Task: estimate the r2SCAN0+SOC result for rhombohedral BeCd2Zn5S8 [R3m].
Answer: computed band-gap energy 3.66 eV

Task: estimate the r²SCAN result for cubic HfPdCuIn [F-43m].
Answer: electronic density of states near the Fermi level (within about 0.2 eV) 0.359 states/eV per atom, ⟨vF⟩ 5.444 10⁵ m/s, shear modulus (VRH average) 43.89 GPa, modulus of elasticity (Hill average) 120.1 GPa, elastic stiffness c11 175.6 GPa and elastic stiffness c12 139.5 GPa

Q: What does GGA-PBEsol give for trigonal SrMgCu2As2 [P-3m1]?
A: The minimum optical phonon frequency ω_min at the Γ point (imaginary modes negative) is 58.92 cm⁻¹.

Task: estimate the HSE result for tetragonal Cu2InBSe4 [I-4].
Answer: atomic volume 20.8 Å³ per atom

Q: What does TM give for trigonal CaMgVI6 [P312] (ε_biax = +2% in the (0001) plane, all other strains zero)?
A: The computed band-gap energy is 1.91 eV.

Q: What does rigid-ion Morse (force field) give for tetragonal BaMgO2 [P4/nmm]?
A: The atomic volume is 15.2 Å³ per atom.

Task: estimate the r²SCAN result for orthorhombic Co5Pt [Cmmm].
Answer: atomic volume 11.7 Å³ per atom

Task: estimate the HSE result for Rh7Ga [Fm-3m] (remark: without LO-TO splitting).
Answer: maximum zone-center phonon frequency (no LO-TO splitting) 272 cm⁻¹

Task: estimate the HSE result for LaRuRhP2 [I-4m2].
Answer: ΔHf -1.29 eV/atom

Q: What does HSE give for monoclinic Cs3Rb3Cl2Br4 [C2]?
A: The computed band-gap energy is 5.48 eV.

Task: estimate the GGA-PBEsol result for tetragonal Ba3Cr2S6 [I4/mmm].
Answer: electronic density of states near the Fermi level (within about 0.4 eV) 0.345 states/eV per atom, spin polarization near EF 81.87 %, shear modulus (VRH average) 28.21 GPa, modulus of elasticity (Hill average) 72.72 GPa, elastic stiffness c11 104.3 GPa and elastic stiffness c12 46.93 GPa

Task: estimate the HSE result for tetragonal AlGa2PAs2 [I-4m2] (uniaxial strain ε = +2% along [100]).
Answer: computed band-gap energy 1.95 eV

Task: estimate the HSE result for monoclinic germanium(IV) oxide [C2/c].
Answer: computed band-gap energy 5.40 eV
Experiment gives GeO2 (amorphous) an optical gap of 5.63 eV.

Q: What does PBEsol0 give for orthorhombic Ag2HgSnS2Se2 [Fmm2] (-1.2% isotropic strain within the (001) plane)?
A: The computed lowest direct band-gap energy E_dir is 1.119 eV.

Task: estimate the r²SCAN result for tetragonal MoRh2Zn [P4/mmm].
Answer: lattice parameter a 2.808 Å, unit cell dimension c 7.070 Å, mass per unit volume 10.94 g/cm3 and mean nearest-neighbour (NN) spacing 2.643 Å

Task: estimate the rev-vdW-DF2 result for PtN2O2 [R-3m] (+4.5% biaxial strain in the (0001) plane, other dimensions held).
Answer: strain energy per atom 37.33 meV/atom and half-trace of the in-plane stress tensor (compression negative) 9.294 GPa

Task: estimate the GGA-PBEsol result for tetragonal Ba4CaS5 [I4/mmm].
Answer: θD^el 272.1 K

Q: What does PET-OMAD-S (machine-learned potential) give for tetragonal scandium monotelluride [P4/nmm]?
A: The energy relative to the NiAs-type phase is 31.95 meV/atom.

Q: What does GGA-PBEsol give for monoclinic Cd2Zn4S2TeSe3 [C2] (fixed Mg2Zn4S2TeSe3 cell) (remark: doubtful)?
A: The ε∞ (isotropic average) is 7.456 and the n_avg (long-wavelength limit, mean over directions) is 2.731.

Q: What does GGA-PBEsol give for cubic Co2GaGe [Fm-3m] (+1.5% isotropic strain within the (001) plane) (remark: without LO-TO splitting)?
A: The maximum zone-center phonon frequency (no LO-TO splitting) is 218 cm⁻¹.

Q: What does r2SCANh give for trigonal GaBNP [P3m1] (6 GPa)?
A: The computed lowest direct band-gap energy E_dir is 1.483 eV.

Q: What does GAM give for monoclinic In2PAs [P2_1/m]?
A: The minimum optical phonon frequency ω_min at the Γ point (imaginary modes negative) is 43.07 cm⁻¹.

Task: estimate the SG4 result for Ag2PS3 [Imm2].
Answer: ΔHf -0.10 eV/atom

Task: estimate the SevenNet-0 (machine-learned potential) result for Pd3Ir3GeSi2 [P-6].
Answer: atomic volume 14.7 Å³ per atom

Task: estimate the r²SCAN result for RuPt2Cd [P4/mmm].
Answer: basal-plane ρλ 7.117 10⁻¹⁶ Ω m² and ρλ along the c-axis 27.92 10⁻¹⁶ Ω m²

Q: What does r2SCAN+D3(BJ) give for BiSbTe2Br2 [Pm]?
A: The ΔHf is -0.57 eV/atom.

Task: estimate the GGA-PBEsol result for hexagonal ZrMo2N3 [P-6m2].
Answer: atomic volume 10.4 Å³ per atom

Task: estimate the optB88-vdW result for LaNaOS [P4/nmm] (remark: without LO-TO splitting).
Answer: maximum zone-center phonon frequency (no LO-TO splitting) 479 cm⁻¹

Task: estimate the HSE result for tetragonal YHfZr2 [P4/mmm].
Answer: ΔHf 0.22 eV/atom

Task: estimate the MACE-MPA-0 (machine-learned potential) result for monoclinic Sc3Se2S2 [C2/m] (ε_biax = +3% in the (001) plane, all other strains zero).
Answer: strain energy per atom 16.17 meV/atom and half-trace of the in-plane stress tensor (compression negative) 3.705 GPa

Q: What does AM05 give for cubic trizirconium tetranitride (ε_biax = +1% in the (110) plane, all other strains zero)?
A: The computed lowest direct band-gap energy E_dir is 0.662 eV.
Experiment gives unstrained Zr3N4 (cubic Th3P4 type, I-43d) a band gap of 1.6 eV (direct; spectroscopy combined with theory, soft X-ray spectroscopy).

Task: estimate the DFT-LDA result for SrFI [P4/nmm].
Answer: ΔHf -3.19 eV/atom